[DFT-r2SCAN] ScNi2P2 (I4/mmm, no. 139): avg. Bader charge (Sc) = 1.62 e, avg. Bader charge (Ni) = -0.05 e, avg. Bader charge (P) = -0.76 e
[r²SCAN+U] NiPtCm2O6 (P2_1/c, no. 14): total magnetic moment = 2 μB per formula unit, spontaneous magnetization = 0.19 T
[r²SCAN shifted to the HSE06 gap] CsPF6 (cesium hexafluorophosphate) (R-3m, no. 166): direct absorption edge (α = 1 μm⁻¹) = 10.80 eV, calculated absorption onset relative to the band gap = 0.89 eV, direct absorption edge (α = 10 μm⁻¹) = 11.25 eV, direct-transition absorption coefficient α(589 nm) = 0.00 per μm, ideal solar cell efficiency η (thickness L = 0.5 μm, direct absorption) = 0.0 %
[DFT-r2SCAN] MnCu4In (F-43m, no. 216): total magnetic moment per atom = 0.70 Bohr magnetons per atom
[r²SCAN+rVV10] Rb2DyYSe4 (P2/m, no. 10): occupation n_4p per Rb atom = 6.0, occupied Rb 4p band centre relative to the VBM = -10.51 eV, occupation n_5d per Dy atom = 1.8, occupation n_4d per Y atom = 1.7, occupation n_4p per Se atom = 4.9, occupied Se 4p band centre relative to the VBM = -1.53 eV
[DFT-r2SCAN] Sr3Pd2 (P4/mbm, no. 127): ε2 at 0.5 eV excluding the intraband (Drude) term = 51, ε2 at 0.75 eV excluding the intraband (Drude) term = 33, ε2 at 1 eV excluding the intraband (Drude) term = 26, ε2 at 1.25 eV excluding the intraband (Drude) term = 30, ε2 at 1.5 eV excluding the intraband (Drude) term = 18, ε2 at 2 eV excluding the intraband (Drude) term = 12
[DFT-r2SCAN] Ca2CuZn3Ga4 (P-4m2, no. 115) (remark: metallic, and in good metals electrons carry most of the heat): B/G ratio = 2.22, speed of longitudinal sound waves = 4.40 km s⁻¹, shear wave velocity = 2.33 km s⁻¹, mean sound speed = 2.61 km s⁻¹, characteristic Debye temperature Θ = 294 K, minimum lattice thermal conductivity = 0.72 W m-1 K-1
[DFT-r2SCAN] Li2Pr2Ge3 (Cmcm, no. 63): mean interband ε″ (800–2500 nm) = 21
[DFT-r2SCAN] LiCu2Si (Fm-3m, no. 225) (remark: metallic, and in good metals electrons carry most of the heat): carrier thermal conductivity at 300 K according to the Wiedemann–Franz law = 140 W m-1 K-1, B/G ratio = 1.85, speed of longitudinal sound waves = 5.88 km s⁻¹, shear wave velocity = 3.30 km s⁻¹, mean sound speed = 3.67 km s⁻¹, characteristic Debye temperature Θ = 483 K, minimum lattice thermal conductivity = 1.4 W m-1 K-1
[DFT-r2SCAN] Li2IrGa (F-43m): compression modulus = 106 GPa
[r²SCAN+rVV10] PdTcO5 (P1): calculated band gap = 0.65 eV
[DFT-r2SCAN] SrPdPt2Ga4 (R-3m, no. 166): volume-normalised absorption cross-section of a small spherical particle in water over 400–700 nm = 27 μm²/μm³, volume-normalised absorption cross-section of a small spherical particle in water over 700–1350 nm = 4.3 μm²/μm³